Computed values

methylated amorphous SiO2 as a model for SiOCH, with 2.8 Si–CH3 nm⁻² and 1.4 OH nm⁻², reaction C-H* + RuO4 → C-(RuO4·H)* at a full inhibitor layer of butyl(dimethylamino)dimethylsilane (bound by SiMe2(nBu)(NMe2) + H* → SiC6H15* + C2H7N; 0.7 per nm²), A = 1.45 nm² per cell
functional: optB88-vdW//r2SCAN+rVV10
remark: not checked against measurements; one patch of a glass that a learned potential made; the slab may have a lower form
saddle-point energy relative to the isolated reactants: 0.82 eV
energy barrier with respect to the adsorbed state: 1.37 eV
shift of the transition-state energy by the inhibitor, inhibited less uninhibited surface, each at its best site: 0.13 eV
reaction energy from the separated reactants to the adsorbed products: -0.65 eV